We ran revPBE on Ti2GeO6 (C2) (remark: doubtful: it includes the strain energy of another functional's geometry) and found that its TiO₂–GeO₂ mixing energy (P3221 endmembers as reference) is 4.041 meV/atom.